Within r²SCAN on HSE06 geometries, Co replacing Si ($\mathrm{Co_{Si}}$) in 3C-SiC (3C polytype, charge -2, spin 3/2, about Td symmetry, nucleus: Co with 4 C at 2.02 Å, part of the defect and with the most spin) (remark: not checked against measurements) is found to have a ⁵⁹Co nuclear quadrupole coupling constant of 0.00 MHz.